formula; space group; system; functional; ħω_min of the three N normal modes (frozen host) [meV]; energy quantum of the second-highest of the three localised nitrogen vibrations with the host held fixed [meV]; energy of the highest of the three local vibrational modes of N in a frozen host lattice [meV]
W2C; P-31m; interstitial N, another low site, N next to 6 W and 1 C, host C displaced off the lattice sites, 2.02 Å from the nearest ideal W site; r2SCAN; 62; 65; 65
vanadium disilicide; P6222, hexagonal; N_i center, most favorable position, N surrounded by 2 Si and 3 V atoms; r2SCAN; 48; 90; 102